Simulation summary

We ran PET-OMat-S (machine-learned potential) on Cu1 La1 Sr1 Te3 [P2_1/m] and found that its formation energy is -1.3 eV per atom.
When F1 Ga1 S1 [P3m1] is calculated with HSE06+D3(BJ) (remark: doubtful: it includes the strain energy of another functional's geometry), the formation energy is -1.6 eV per atom.
We ran MACE-MPA-0 (machine-learned potential) on Pd7 Sc3 [C2/m] and found that its formation energy is -0.9 eV per atom.
We ran r²SCAN on Ag1 Bi4 Li3 O8 Se4 Zr2 [C222] and found that its formation energy is -1.8 eV per atom.
When K2 Mg1 S4 Zr1 [P2/m] is calculated with PET-MAD-S 1.6 (machine-learned potential), the formation energy is -1.8 eV per atom.
We ran r²SCAN on B3 C1 V6 [C2/m] and found that its formation energy is -0.6 eV per atom.
We ran r²SCAN on La1 Ni1 Pd1 Sb2 [P4/nmm] and found that its formation energy is -0.9 eV per atom.
We ran r2SCAN+SOC on As2 Ba1 Na4 [R-3m] (remark: doubtful: it includes the strain energy of another functional's geometry) and found that its formation energy is -0.8 eV per atom.